amorphous Al$_2$O$_3$ with 7.2 OH per 100 Å² of surface, reaction SiMe3Cl → SiMe3* + Cl* (SiMe3Cl = chlorotrimethylsilane), 1.11 nm² cell, gas at 10 Pa / transition-state theory on r2SCAN+rVV10 (remark: this method missed its lab check on sticking probabilities; one patch of a glass that a learned potential made; the slab has a lower form; with estimated vibrations) / log₁₀ of the Arrhenius prefactor for the surface reaction starting from the adsorbed state, in s⁻¹, at 250 °C 10.9 / log10 of the rate constant from the adsorbed state in s⁻¹ at 250 °C 0.3
amorphous SiO$_2$ with 4.1 OH per 100 Å² of surface, reaction O-[C4H12NSi]* + TiCl4 → O-TiCl3* + [C4H12NSi]Cl at a full inhibitor layer of bis(dimethylamino)dimethylsilane (bound by SiMe2(NMe2)2 + H* → SiC4H12N* + C2H7N; 2.1 per nm²), 1.45 nm² cell, gas at 10 Pa / transition-state theory on r2SCAN+rVV10 (remark: not checked against measurements; one patch of a glass that a learned potential made; the slab has a lower form; with estimated vibrations) / log₁₀ of the Arrhenius prefactor for the surface reaction starting from the adsorbed state, in s⁻¹, at 250 °C 13.1 / log10 of the rate constant from the adsorbed state in s⁻¹ at 250 °C -3.4
bare W(110), reaction SiMe2(nOct)(NMe2) → SiMe2(nOct)* + NMe2* (SiMe2(nOct)(NMe2) = (dimethylamino)dimethyl(octyl)silane), 1.48 nm² cell, gas at 10 Pa / transition-state theory on r2SCAN+rVV10 (remark: this method missed its lab check on sticking probabilities; a lower path may exist; crowded by its periodic images; with estimated vibrations) / log₁₀ of the Arrhenius prefactor for the surface reaction starting from the adsorbed state, in s⁻¹, at 250 °C 12.2 / log10 of the rate constant from the adsorbed state in s⁻¹ at 250 °C 6.2
Mo(110) (clean surface), reaction RuCpEt(CO)2 → Ru(C5H5)Et(CO)* + CO* (RuCpEt(CO)2 = dicarbonyl(cyclopentadienyl)(ethyl)ruthenium), 1.12 nm² cell, gas at 10 Pa / transition-state theory on r2SCAN+rVV10 (remark: this method missed its lab check on sticking probabilities) / log₁₀ of the Arrhenius prefactor for the surface reaction starting from the adsorbed state, in s⁻¹, at 250 °C 13.3 / log10 of the rate constant from the adsorbed state in s⁻¹ at 250 °C 12.0
amorphous Si$_3$N$_4$ with surface densities of 4.3 NH$_2$ and 4.3 NH per nm², reaction N-H* + MoCl5 → N-MoCl4* + HCl at a full inhibitor layer of acetylacetone (enol) (bound by Hacac + NH2* → C5H7O2* + NH3; 3.4 per nm²), 1.16 nm² cell, gas at 10 Pa / transition-state theory on r2SCAN+rVV10 (remark: not checked against measurements; from a constrained structure, not a true saddle; its edge-sharing tetrahedra may be unusually reactive; one patch of a glass that a learned potential made; the slab has a lower form; with estimated vibrations) / log₁₀ of the Arrhenius prefactor for the surface reaction starting from the adsorbed state, in s⁻¹, at 400 °C 13.2 / log10 of the rate constant from the adsorbed state in s⁻¹ at 400 °C -34.3